[PBEsol+SOC + Landauer transport] the Σ83 (735)[11-2] symmetric tilt grain boundary in CsCl-type IrAl (remark: the same calculation in r2SCAN missed its lab check on pure metals' clean boundaries; may not be converged): RA = 8.87 fΩ m², mean probability of electron backscattering at the interface = 73.2 %, area-normalized Landauer conductance = 0.08248 ×10¹⁵ S/m²
[LAK + Landauer transport] the fcc Al(111) / C11b MoSi2(110) junction, listed from the bottom up, matched at 7:3 surface cells, strained by up to 2.5%, each crystal's close-packed rows turned from the last one's by 19° (remark: the same calculation in r2SCAN missed its lab check on sharp joins of pure metals; an idealized interface; sensitive to the cell, as the crystal has few channels): RA = 9.99 fΩ m², R̄ (incident from bottom Al) = 94.9 %, averaged electron reflection probability from the overlying MoSi2 side = 36.7 %, area-normalized Landauer conductance = 0.06589 ×10¹⁵ S/m²
[PBEsol + Landauer transport] the fcc Ir(111) / about 10 Å of melt-quenched Ti2ON / fcc Ir(111) junction, the lowest in energy of 3 small samples, listed from the bottom up, close-packed rows parallel, the two leads aligned (remark: the same calculation in r2SCAN missed its lab check on sharp joins of pure metals; a learned potential made the glass; its magnetic state is unsure): RA = 5.09 fΩ m², mean probability of electron backscattering at the interface = 90.8 %, area-normalized Landauer conductance = 0.1784 ×10¹⁵ S/m²
[r2SCAN + Landauer transport] asymmetric 43.2° grain boundary (5 -8 4)/(-10 -2 1) (Σ35) in fcc Al (remark: this method missed its lab check; a lower structure may exist): RA = 0.366 fΩ m², R̄ (incident from (5 -8 4) grain) = 33.3 %, R̄ (incident from (-10 -2 1) grain) = 35.4 %, area-normalized Landauer conductance = 0.9380 ×10¹⁵ S/m²